Simulation summary

Fe8MnCa4O17 (space group C2) by r²SCAN => magnetization M 0.49 Bohr magnetons per atom